Calculated properties

MACE-MPA-0 (machine-learned potential) gives RbLiWO4 (I-4) a lowest optical phonon frequency at Γ (imaginary shown as negative) of 50.34 cm⁻¹. PET-OMAD-S (machine-learned potential) gives orthorhombic Cd<sub>3</sub>S<sub>2</sub>Te<sub>3</sub>Zn<sub>2</sub> (Imm2) a lowest optical phonon frequency at Γ (imaginary shown as negative) of 28.24 cm⁻¹. MEAM (force field) gives tetragonal CoMn<sub>2</sub> (I4<sub>1</sub>/amd) (remark: not the ground state) a lowest optical phonon frequency at Γ (imaginary shown as negative) of 79.73 cm⁻¹. PBEsol predicts that trigonal Rh<sub>3</sub>Zn<sub>2</sub>Zr (P-3m1) has a lowest optical phonon frequency at Γ (imaginary shown as negative) of 68.98 cm⁻¹. PBEsol gives CoCu2Al4 (R-3m) a lowest optical phonon frequency at Γ (imaginary shown as negative) of 68.35 cm⁻¹. PBEsol predicts that tetragonal Al<sub>2</sub>SrTe<sub>4</sub> (P4/nbm) has a lowest optical phonon frequency at Γ (imaginary shown as negative) of 39.51 cm⁻¹. PBEsol gives orthorhombic Sn<sub>2</sub>SrTe<sub>3</sub> (Pmc2<sub>1</sub>) a lowest optical phonon frequency at Γ (imaginary shown as negative) of 28.84 cm⁻¹. SevenNet-0 (machine-learned potential) gives triclinic AgO<sub>6</sub>V<sub>2</sub> (P-1) a lowest optical phonon frequency at Γ (imaginary shown as negative) of 71.49 cm⁻¹. PBEsol gives tetragonal Cr<sub>4</sub>NiV<sub>5</sub> (P4/mmm) a lowest optical phonon frequency at Γ (imaginary shown as negative) of 38.27 cm⁻¹. SevenNet-0 (machine-learned potential) gives Sc3Ru2Ni (P4/mmm) a lowest optical phonon frequency at Γ (imaginary shown as negative) of 58.61 cm⁻¹. PET-OMat-S (machine-learned potential) predicts that orthorhombic Ag<sub>2</sub>S<sub>4</sub>SnTi (Pmn2<sub>1</sub>) has a lowest optical phonon frequency at Γ (imaginary shown as negative) of 27.79 cm⁻¹. MACE-MPA-0 (machine-learned potential) predicts that tetragonal Co<sub>4</sub>Fe<sub>5</sub>Pd (P4/m) has a lowest optical phonon frequency at Γ (imaginary shown as negative) of 115.2 cm⁻¹. PET-MAD-S 1.6 (machine-learned potential) gives CaPdCuGa2 (I-4m2) a lowest optical phonon frequency at Γ (imaginary shown as negative) of 53.70 cm⁻¹. PET-OMat-S (machine-learned potential) predicts that monoclinic Pt<sub>3</sub>Sn<sub>4</sub> (C2/m) has a lowest optical phonon frequency at Γ (imaginary shown as negative) of 34.97 cm⁻¹. PBEsol gives trigonal Be<sub>2</sub>LiNaP<sub>2</sub> (P-3m1) a lowest optical phonon frequency at Γ (imaginary shown as negative) of 115.2 cm⁻¹, an average ε<sub>∞</sub> of 8.790 and an orientationally averaged refractive index in the long-wavelength limit of 2.965. PBEsol predicts that monoclinic Ir<sub>7</sub>Rh<sub>3</sub> (C2/m) has a lowest optical phonon frequency at Γ (imaginary shown as negative) of 117.3 cm⁻¹. PBEsol predicts that Ge4S2SeTe (P21/m) has a lowest optical phonon frequency at Γ (imaginary shown as negative) of -72.23 cm⁻¹. PET-OMat-S (machine-learned potential) predicts that monoclinic AsCsZn (C2/m) has a lowest optical phonon frequency at Γ (imaginary shown as negative) of 27.61 cm⁻¹. PET-OMat-S (machine-learned potential) gives Pt7Pd2 (P-31m) a lowest optical phonon frequency at Γ (imaginary shown as negative) of 62.57 cm⁻¹. PET-OMat-S (machine-learned potential) predicts that trigonal Co<sub>3</sub>Ru<sub>5</sub> (P3m1) has a lowest optical phonon frequency at Γ (imaginary shown as negative) of 62.46 cm⁻¹. SevenNet-0 (machine-learned potential) predicts that rhombohedral Pd<sub>3</sub>Sn<sub>4</sub> (R-3m) has a lowest optical phonon frequency at Γ (imaginary shown as negative) of 37.56 cm⁻¹. PBEsol predicts that monoclinic C<sub>5</sub>Nb<sub>2</sub>Ti<sub>3</sub> (C2/m) has a lowest optical phonon frequency at Γ (imaginary shown as negative) of 197.3 cm⁻¹. PET-OMat-S (machine-learned potential) gives BaIrPtGa2 (P4/nmm) a lowest optical phonon frequency at Γ (imaginary shown as negative) of 50.38 cm⁻¹. PBEsol predicts that orthorhombic AgCu<sub>9</sub> (Pmmm) has a lowest optical phonon frequency at Γ (imaginary shown as negative) of 45.53 cm⁻¹.